DFT results

Q: What does r2SCAN+rVV10 give for Na2Ag2ThSe4 (C2/m)?
A: The energy separation ΔE to the next valence band is 0.47 eV.

Q: What does r2SCAN+rVV10 give for KMgInAs2 (C2/m)?
A: The energy separation ΔE to the next valence band is 0.00 eV.